| Crystal | Space group | Method | V/N [A^3/atom] |
|---|---|---|---|
| Ag-Al compound AgAl$_7$ | P4/mmm, #123 | r2SCAN meta-GGA | 16.1 |